HSE06 gives S on O's site next to Sn on Hf's site in monoclinic HfO2 (space group P21/c) (charge -1, spin 1/2, on the O site with 3 Hf at a mean 2.08 Å, about C1 symmetry, nucleus: O with 3 Hf at 2.11 to 2.19 Å, 2.46 Å from the atom with the most spin) (remark: this charge is never the stable one) a p-orbital spin population in the atom's PAW sphere of 0.020 electrons.

HSE06 gives the (Si_{Al} + Zn_{Al}) complex in corundum (alumina) (charge +1, spin 1/2, about C1 symmetry, nucleus: O with 3 Al at 1.86 to 1.95 Å and 1 Zn at 2.07 Å, with the most spin) a p-orbital spin population in the atom's PAW sphere of 0.176 electrons.

HSE06 gives the (Mg_{Si} + Ti_{Si}) complex in beta-silicon nitride (space group P6_3/m, hexagonal) (charge -1, spin 1/2, about C1 symmetry, nucleus: N with 3 Si at 1.74 to 1.76 Å, 2.86 Å from the atom with the most spin) a p-orbital spin population in the atom's PAW sphere of 0.056 electrons.

HSE06 gives the (Ga_{Zr} + Nb_{Zr}) complex in monoclinic zirconia (charge +1, spin 1/2, about C1 symmetry, nucleus: O with 1 Ga at 2.15 Å and 2 Zr at 2.27 to 2.31 Å, with the most spin) (remark: a lower, rearranged state exists) a p-orbital spin population in the atom's PAW sphere of 0.704 electrons.

HSE06 predicts that Ti_{Al} in aluminum nitride (charge 0, spin 1/2, about Cs symmetry, nucleus: N with 3 Al at 1.87 to 1.88 Å and 1 Ti at 2.06 Å, 2.06 Å from the atom with the most spin) has a p-orbital spin population in the atom's PAW sphere of 0.002 electrons.

HSE06 predicts that the (C_{B} + Mg_{B}) complex in c-boron nitride (charge +1, spin 1/2, about Cs symmetry, nucleus: N with 4 B at 1.56 to 1.57 Å, 2.33 Å from the atom with the most spin, mean of 2 alike) has a p-orbital spin population in the atom's PAW sphere of 0.059 electrons.

HSE06 gives Y_{Hf} in HZO (space group Pc, monoclinic) (polar orthorhombic phase, Hf and Zr in alternate (001) planes, charge 0, spin 1/2, about C1 symmetry, nucleus: O with 2 Hf at 2.06 to 2.12 Å and 1 Zr at 2.18 Å, 2.7 Å from the atom with the most spin) (remark: a lower, rearranged state exists; the defect's images may have set the spin's place) a p-orbital spin population in the atom's PAW sphere of 0.037 electrons.